Computed values

According to r²SCAN+rVV10, t-HfO2:Co (P42/nmc) with 3.12% Co on the cation sublattice and 1.56% charge-compensating V_O on the O sublattice (fully relaxed, single Hf31CoO63 SQS) has a density (ρ) of 10.389 g/cc. At the PBE0-D3(BJ) level, the gas-phase reaction ZrF4(NMe3) → ZrF4 + NMe3 shows an interatomic distance from zirconium to the nitrogen atom of the leaving ligand in the reactant of 2.464 angstrom, a summed Wiberg-Mayer bond order to the departing ligand of 0.26, a relaxed force constant of the cleaved bond, before cleavage of 81 N/m, a q_Bader(leaving ligand) in the reactant of 0.10 e and a D_e to unrelaxed fragments of 139 kJ/mol. According to ωB97M-V//PBE0-D3(BJ), the gas-phase reaction Si(CH3)3(OC(CH3)(CHC(CH3)(O))) → Si(CH2)(CH3)(OC(CH3)(CHC(CH3)(O))) + CH4 (remark: not checked against measurements) has a ΔH_rxn at 298 K of 140.3 kJ/mol. According to DFT-r2SCAN, an O atom (bonded to 2 In and 1 Zn; 2.78 Å from the defect) at an O vacancy holding one H (charge +1; as H on metal; the missing O was bonded to 1 In, 1 Ga and 2 Zn; nearest metals Ga at 1.9 Å, In at 2.2 Å, Zn at 2.3 Å, Zn at 2.5 Å and Zn at 3.6 Å) in amorphous phase of InGaZnO4 (270 K/ps quench) (remark: not checked against measurements; a learned potential made the glass; includes a lasting rearrangement of the glass; without the cell's charged background, about 0.2 eV higher per unit of positive charge; with the core hole its sign may differ) has an O 1s BE shift (initial state only) vs. mean O BE of the defect-free film of -0.17 eV and an initial-state ΔBE(O 1s) vs. the same atom without the defect of -0.26 eV. According to ωB97M-V//r²SCAN+rVV10, the reaction Si2H6(g) + Cl* → SiH3* + SiH3Cl(g) (exchange with a surface group; the two bonds swap partners) at a surface Ge atom next to Si on Cl-covered Si(001)-2×1 (2.36 nm² cell) (remark: not checked against measurements) has an activation energy with respect to the adsorbed reactant of 2.19 eV, a saddle-point energy relative to the separated reactants of 1.91 eV and an E_b,rev referenced to the adsorbed products of 2.75 eV. At the PBEsol ΔSCF on r²SCAN+rVV10 geometries level, an N atom (bonded to 2 C and Si, and to Si of the surface) of intact adsorbed SiH3(NiPr2) on dried amorphous SiO2, with strained, exposed Si and 1.4 free OH per nm² (coverage 0.69 per nm²) (remark: not checked against measurements; one small patch, and a learned potential made the glass; the surface is metastable, as it has a lower form; at best metastable, as a reacted form is lower) shows a N 1s CLS (reference: N bonded to 2 C and Si in SiH3(NiPr2) gas) of 1.98 eV. At the transition-state theory on optB88-vdW//r²SCAN+rVV10 level, the reaction [C6H5S]* + Mo(CO)6 → [C6H5S]Mo(CO)5* + CO at a full inhibitor layer of benzenethiol (bound by PhSH + NH2* → C6H5S* + NH3; 3.4 per nm²), less one molecule per cell, on amorphous Si3N4 with 4.3 NH2 and 4.3 NH per nm² (1.16 nm² cell, gas at 10 Pa) (remark: not checked against measurements; from a constrained structure, not a true saddle; its edge-sharing tetrahedra may be unusually reactive; one patch of a glass that a learned potential made; the slab has a lower form; with estimated vibrations) shows a log10 of the rate constant from the adsorbed state in s⁻¹ at 250 °C of -9.9. According to RPBE//rev-vdW-DF2, the reaction CH3N(CH2)CH3* → CH3N(CH2)CH2* + H* on Ni(111) (remark: not checked against measurements) has a reaction energy for separately adsorbed reactants and products of 0.18 eV. At the r²SCAN-D4//ωB97X-D3(BJ) level, the reaction NbFCl4(g) → NbCl4(g) + F(g) (remark: not checked against measurements) shows a bond dissociation energy at 0 K of 4.76 eV. According to ωB97M-V//ωB97X-D3(BJ), the gas-phase ion-pair formation e⁻ + TeCl(OiPr) → TeCl⁻ + OiPr⁺ (rearranged) + e⁻ (remark: not checked against measurements) has a thermochemical onset at 0 K of 5.51 eV. According to r²SCAN + defect scattering theory, interstitial N in RhSi [Pnma] (remark: not checked against measurements; only the initial slope, as a whole at.% may add far less) has a Tr(Δρ_0)/(3c) (c → 0) of 303 μΩ cm per at.%, a dilute-limit defect resistivity per at.% for current along a of 650 μΩ cm per at.%, a dρ_0,b/dc (c → 0) of 60.0 μΩ cm per at.% and a c-axis residual resistivity per atomic percent in the dilute limit of 199 μΩ cm per at.%. According to ωB97M-V//ωB97X-D3(BJ), gaseous SiCl(NHMe2) (name: chloro(dimethylamine)silicon) (remark: not checked against measurements) has an IE_ad of 5.75 eV. According to RPBE on rescaled rev-vdW-DF2 geometries, an adatom of nitrogen on the (111)-oriented iridium surface (nitrogen in the energetically favored site, area density 1.7 nm⁻²) (remark: the same calculation in rev-vdW-DF2 missed its lab check on pure metals) has an energy of adsorption per nitrogen atom from NH3 gas with 3/2 H2 gas given off (negative for an exothermic process) of 0.90 eV. At the harmonic transition-state theory on RPBE//rev-vdW-DF2 level, the surface reaction AlBrCl2_ads → AlBrCl_ads + Cl_ads on Al3Sc(111), Al/Sc termination shows a log10 of the forward rate coefficient in s⁻¹ at 200 °C of 10.3, a log10 of the forward rate coefficient in s⁻¹ at 300 °C of 10.7, a log10 of the forward rate coefficient in s⁻¹ at 400 °C of 11.0, a log10 of the reverse rate coefficient in s⁻¹ per surface site at 300 °C, for unit coverages of the reacting species of 9.4 and a log10 of the probability of reaction per surface impingement from the gas at 300 °C of 0.0. According to RPBE//rev-vdW-DF2, the reaction cyclo[C(CH3)(SiCl2)CHCHCHCH]* → (MeCp)* + SiCl2* on Si-terminated ZrSi2(021) (axes c < a < b) has an E_a from the adsorbed reactant of 0.60 eV. At the transition-state theory on r²SCAN+rVV10 level, (diethylamino)trimethylsilane adsorbed on bare W(110) surface (1.13 nm² supercell, gas pressure 10 Pa) shows a log10 of the equilibrium site occupancy (fraction of sites) by the intact molecule at 250 °C, neglecting reactions of -3.6. At the r²SCAN+rVV10 level, polar Pca2₁ ZrO2 with cation-site fractions of 3.12% La and 3.12% Ta (fully relaxed, one Zr30LaTaO64 SQS, uniform switching through the tetragonal P4_2/nmc structure) (remark: not checked against measurements) shows a transition-state energy for polarization switching, relative to the initial polar state of 38.2 meV per formula unit, an energy difference between the reversed and initial states at fixed dopant positions of -4.2 meV per formula unit and a c-axis spontaneous polarization, half the polarization change on switching of 52.5 μC/cm2. According to r²SCAN+rVV10 + harmonic transition-state theory on rescaled rev-vdW-DF2 geometries and vibrations, the outward F diffusion step at the NiAl(110) surface terminated by Al and Ni (fluorine at 1.4 atoms per nm², moving from its lowest energy minimum at depths of 2.15 to 4.3 Å to its lowest at depths up to 2.15 Å) (remark: not checked against measurements) has a decimal logarithm of the rate constant k in reciprocal seconds at 200 °C of 10.2, a decimal logarithm of the rate constant k in reciprocal seconds at 300 °C of 10.6 and a decimal logarithm of the rate constant k in reciprocal seconds at 400 °C of 11.0. At the HSE06+rVV10 on r²SCAN+rVV10 geometries level, one Mg atom on free-standing pristine monolayer 1T-HfS2 (remark: the same calculation in r2SCAN+rVV10 missed its lab check; may not be converged) shows an E_ads at the most favorable site, referenced to the isolated atom, positive for binding of 1.19 eV and a penetration transition-state energy vs. free atom of 2.82 eV. At the transition-state theory on RPBE with r²SCAN+rVV10's prefactor level, a single Mn adatom on Cu(100) (remark: the same calculation in r2SCAN+rVV10 missed its lab check on barriers; the prefactor is assumed, and may be tenfold off) shows a surface exchange rate per path for the adatom at 25 °C of 1.1 s⁻¹, a surface exchange rate per path for the adatom at 100 °C of 360 s⁻¹, a surface exchange rate per path for the adatom at 250 °C of 260000 s⁻¹ and a surface exchange rate per path for the adatom at 400 °C of 9.9e+06 s⁻¹. At the r²SCAN+rVV10 level, Mn-substituted polar orthorhombic HfO2 with Mn on 3.12% of cation sites and 1.56% of the O sites vacant to compensate it (fully relaxed, single Hf31MnO63 SQS) (remark: not checked against measurements) shows a bulk modulus (Voigt–Reuss–Hill average) of 222 GPa and a shear modulus G (VRH) of 113 GPa. At the RPBE ΔSCF on r²SCAN+rVV10 geometries level, a Hf atom (in Cl3Hf; bonded to 3 Cl, and to 2 O and Mo of the surface) of the adsorbed product of the step HfCl4 → HfCl3* + Cl* on Mo(110) surface with a 1/2 ML (2×1) oxygen overlayer in threefold sites (adsorbate coverage of 0.89 per nm²) (remark: not checked against measurements; the product may have lower forms; less sure for a transition metal in a compound) shows a Hf 4f7/2 binding energy shift relative to Hf bonded to 4 Cl in gas-phase HfCl4, with the work function of the adsorbate-free surface added of -2.89 eV. At the r²SCAN+rVV10 on r²SCAN geometries level, an added Ca atom in a-InGaZnO4 (+2 charge state, average over supercells) (remark: not checked against measurements; a learned potential made the glass; a lower path may be missing) shows a migration energy barrier to a distance of 10 Å, referenced to the lowest site of 2.98 eV. According to ωB97X-D3(BJ), gaseous PtF6 (name: platinum hexafluoride) has a zero-point energy of 0.400 eV, a lowest harmonic vibrational wavenumber of 178 cm-1 and a highest ν_harm of 743 cm-1.